Task: estimate the r²SCAN result for Ti4Hg4C3 (P-3m1).
Answer: atomic volume 15.1 A^3/atom